First-principles data

* CsPb2MoF8 (P-1): r2SCAN+U magnitude of the Mo spin magnetic moment with spin-orbit coupling 1.75 Bohr magnetons
* C₃Ge₃Sc₄Zr₂ (C2/c): r2SCAN meta-GGA average Sc Bader charge 1.65 e, average Zr Bader charge 1.77 e, average Ge Bader charge -1.18 e, average C Bader charge -2.19 e
* AsFeTi₂ (P2₁/m): r2SCAN meta-GGA cell volume per atom 15 Å^3/atom
* GeTaY (P4/nmm): r2SCAN meta-GGA magnitude of the Y spin magnetic moment with spin-orbit coupling 0.22 Bohr magnetons, net spin moment with SOC 0.65 μB per formula unit
* AuC₂La₂ (C2/c): r2SCAN meta-GGA density of states at the Fermi level with spin-orbit coupling 0.55 per eV per atom
* F₄Mn₃O₂ (P-1): HSE06 hybrid DFT largest sphere-integrated Mn moment magnitude 4.11 Bohr magnetons
* Mo₃S₄Te₄W (P-6m2): r2SCAN+rVV10 imaginary part of the interband dielectric function at 0.5 eV 0.06, imaginary part of the interband dielectric function at 0.75 eV 0.15, imaginary part of the interband dielectric function at 1 eV 0.39, imaginary part of the interband dielectric function at 1.25 eV 4.9, imaginary part of the interband dielectric function at 1.5 eV 6.6, imaginary part of the interband dielectric function at 2 eV 13
* YPuO2Te (I4mm): r2SCAN meta-GGA electric field gradient V_zz at Te -2.44 ×10²¹ V/m², EFG asymmetry parameter η at the Te site 0.43
* CrS₄TiV (Cm): r2SCAN meta-GGA (remark: With all its spins parallel, the crystal lies 33 meV per spin above this order in r2SCAN, which is far less than in the model. So its spins don't follow the model, and none of these values can be relied on) mean Cr spin moment together with the spin it induces in its surroundings 2.77 Bohr magnetons, mean Ti spin moment together with the spin it induces in its surroundings 0.64 Bohr magnetons, mean V spin moment together with the spin it induces in its surroundings 2.48 Bohr magnetons
* Mg₃NiY (P2₁/m): r2SCAN meta-GGA second-order elastic constant C44 11.9 GPa, second-order elastic constant C55 11.7 GPa, second-order elastic constant C66 34.2 GPa, second-order elastic constant C15 11.8 GPa, second-order elastic constant C25 -2.3 GPa, second-order elastic constant C35 -5.3 GPa
* Bi12GaO20 (I23): r2SCAN meta-GGA L* value 49, CIELAB a* -1, b* coordinate in CIELAB colour space -5, CIE 1976 a,b chroma 5
* InSbSn (R3m): r2SCAN+rVV10 cell volume per atom 29 Å^3/atom